First-principles data

Within HSE06 ΔSCF on r2SCAN+rVV10 geometries, an O atom (in C5H7O2; bonded to C, and to 3 La of the surface) of reacted acetylacetone (enol) (split into C5H7O2 (on La) and H (on O)) on bare (0001)-oriented slab of hexagonal La2O3 (adsorbed at a surface density of 0.83 × 10¹⁴ per cm²) (remark: its lab check passed, but had no case like this; the substrate's O line converged slowly; other products may be lower; a little less sure, as it converged slowly) is found to have a XPS chemical shift of O 1s from the substrate component of 3.02 eV.